Simulation summary

PBEsol predicts that orthorhombic Cr₂Mo₅ in #69 (biaxially strained by +2% in the (001) plane) has a density of states N(E) averaged over approximately EF ± 0.2 eV of 0.759 states/eV per atom, an energy relative to the unstrained structure of 13.89 meV/atom and a half-trace of the in-plane stress tensor (compression negative) of 7.612 GPa.

PBEsol predicts that ScAg2Mg in Fm-3m (-3.6% biaxial strain in the (110) plane) has a density of states N(E) averaged over approximately EF ± 0.2 eV of 0.646 states/eV per atom, an average vF of 5.123 10⁵ m/s, an energy relative to the unstrained structure of 27.35 meV/atom and a half-trace of the in-plane stress tensor (compression negative) of -7.080 GPa.

PBEsol gives orthorhombic RuZrHf₂N₄ in #47 (at the lattice parameters of Hf₂TiRuN₄) a density of states N(E) averaged over approximately EF ± 0.2 eV of 0.342 states/eV per atom.

LDA predicts that tetragonal HfFeBaO₄ in #107 has a density of states N(E) averaged over approximately EF ± 0.2 eV of 0.320 states/eV per atom, a DOS spin polarization near EF of -69.39 % and a largest single-site spin moment (m_max) of 2.224 Bohr magnetons.

revPBE predicts that RhPd in P4/mmm (on the lattice of CoPd) has a density of states N(E) averaged over approximately EF ± 0.2 eV of 1.510 states/eV per atom and an average vF of 3.987 10⁵ m/s.

PBEsol gives hexagonal Au₂Th in #191 (external pressure of 6 GPa) a density of states N(E) averaged over approximately EF ± 0.2 eV of 0.592 states/eV per atom and an average vF of 5.092 10⁵ m/s.

PBE gives Ti6GaAlC2 in P4/mmm a density of states N(E) averaged over approximately EF ± 0.2 eV of 0.608 states/eV per atom.

PW91 gives cubic AuPtCs₂O₆ in #225 a density of states N(E) averaged over approximately EF ± 0.2 eV of 1.249 states/eV per atom.